First-principles data

Formula, Space group, System, Functional, Calculated VBM–CBM gap [eV], observed
MgCdHg₃S₅, R3m, -, M06-2X, 3.50, -
Y₂Sc₂CAs₂, I4/mmm, on the lattice of Y2Sc2CSb2, HSE, 0.00, -
BaSrF2, R-3m, +3% biaxial strain in the (0001) plane, GGA-PBEsol, 0.00, -
ZrCuIn, F4̄3m, on the lattice of ZrAuIn, HSEsol, 0.00, -
Ba₂Br₅, Ibam, -, HSE12s, 0.00, -
WSe₂, P4₂/mnm, -, HSE, 0.00, "WSe2 (2H): band gap 1.2 eV (indirect, bulk, approximate)"
HfSeTe, P3m1, +3% biaxial strain in the (0001) plane, HSE06+D3(BJ), 0.53, -
Li₂SiS₃, Cmc2₁, at 8 GPa, LDA, 2.85, -